Computed values

## Cu2Lu2O2SeS (P4mm, no. 99)
r2SCAN results
d_NN(Lu–O): 2.18 Å
d_NN(Cu–S): 2.35 Å
d_NN(Cu–Se): 2.54 Å

## Pa2BaNa2O7 (I4/mmm, no. 139)
r2SCAN results
electron effective mass in the ab plane: 8.9 m_0